DFT results

Formula	Case	Functional	Remark	Result
Si	Ag_Si, charge -2, spin 1/2, about C1 symmetry, nucleus: Si with 4 Si at 2.36 to 2.37 Å, 3.85 Å from the atom with the most spin	r2SCAN on HSE06 geometries	-	net unpaired spin inside the atomic Voronoi polyhedron 0.034 electrons
gas-phase ion-pair formation e⁻ + GaMe(NHMe) → GaMe⁺ + NHMe⁻ + e⁻	-	B2GP-PLYP-D3(BJ)//ωB97X-D3(BJ)	not checked against measurements	thermodynamic energy threshold E_thr at 0 K 9.26 eV
InGaZnO4 in a low-density amorphous state at 4.75 g/cm³	Ga atom (bonded to 4 O; 2.47 Å from the defect) at interstitial H (charge +1; as a hydroxyl; nearest metals Ga at 2.5 Å, Ga at 2.7 Å, In at 2.8 Å, Ga at 3.3 Å and Ga at 3.9 Å)	r2SCAN meta-GGA	not checked against measurements; a learned potential made the glass; includes a lasting rearrangement of the glass; without the cell's charged background, about 0.2 eV higher per unit of positive charge; with the core hole its sign may differ	initial-state contribution to the Ga 1s binding energy shift from the average over Ga atoms in the defect-free film 0.30 eV; initial-state gallium 1s core-electron binding energy minus that of the same atom without the defect 0.07 eV
amorphous In-Ga-Zn-O (In:Ga:Zn = 2:1:2)	In atom (with a share of the trapped electrons; neighbours O at 2.15, 2.18 and 2.46 Å; nearest metal In at 2.81 Å; 2.0 Å from the defect) at an O vacancy (charge 0; the missing O was bonded to 2 In and 2 Zn; nearest metals In at 2.0 Å, In at 2.2 Å, Zn at 2.6 Å, Zn at 3.1 Å and In at 3.7 Å)	HSE06 ΔSCF on r2SCAN geometries	not checked against measurements; a learned potential made the glass; it may ionize in a larger cell	In 3d core-level binding energy shift relative to the In average in the defect-free film -0.67 eV
a-In-Zn-O (cation ratio In:Zn = 1:2)	O atom (bonded to 3 In and 1 Zn at 2.08 to 2.40 Å), quenched structure 2, no defects	LAK on r2SCAN geometries	such values missed their lab check; a learned potential made the glass	¹⁷O quadrupole coupling C_Q (eQV_zz/h) 2.54 MHz
a free-standing (110) film of 12 cation layers cut from monoclinic (P21/c) Hf0.5Zr0.5O2	Hf and Zr in alternate planes, bare	r2SCAN+rVV10	not checked against measurements	avg. O bond length (O CN = 2, lower-E_vac side) 1.99 Å; avg. O Bader charge (bound to 2 cations, lower-E_vac face) -1.24 e; avg. O bond length (O CN = 3, lower-E_vac side) 2.11 Å; avg. O Bader charge (bound to 3 cations, lower-E_vac face) -1.31 e
slab of AlN(0001) with H2O on one quarter of the topmost Al atoms and OH on all the others	etch step *Al + *OH + HF(g) + NH3(g) → *Al-F + H2O(g) + NH3(g) (HF turning OH into H2O, with NH3 as the proton's relay), A_cell = 1.00 nm²	r2SCAN+rVV10	other bonds change too; the polar slab has an unscreened field; the saddle covers only a later part of the step; the surface is metastable, as it has a lower form	Al-F distance at the transition state (a bond that the reaction forms) 2.84 Å; N-H distance at the transition state (a bond that the reaction forms) 1.01 Å; O-H distance at the transition state (a bond that the reaction forms) 1.02 Å; scissile F–H bond length in the transition structure 2.75 Å; scissile N–H bond length in the transition structure 1.68 Å; scissile O–Al bond length in the transition structure 1.81 Å
V_O+2H complex in a-InGaZnO (In:Ga:Zn = 1:1:4)	averaged over sites	r2SCAN meta-GGA	a learned potential made the glass; not checked against measurements	vacancy-filling energy per H relative to H2 gas, with charge 0 empty and 0 filled and the Fermi energy at the conduction-band minimum (negative if favorable) 0.02 eV; vacancy-filling energy per H relative to H2 gas, with charge +2 empty and 0 filled and the Fermi energy at the conduction-band minimum (negative if favorable) 0.05 eV